{"formula": "CoPt2", "sg": "I4/mmm", "case": "double counting: fixed, kelvin: 600", "xc": "r2SCAN+DMFT at 600 K with a fixed double counting, paramagnetic", "charge gap of the paramagnetic DMFT solution [eV]": 0.0}
{"formula": "Mn2VGe", "sg": "Fm-3m", "case": "double counting: following, kelvin: 600", "xc": "r2SCAN+DMFT at 600 K, paramagnetic", "charge gap of the paramagnetic DMFT solution [eV]": 0.0, "largest long-lived local moment along one axis in paramagnetic DMFT [μB]": 0.63, "max. local √⟨m_z²⟩ (DMFT) [μB]": 2.11}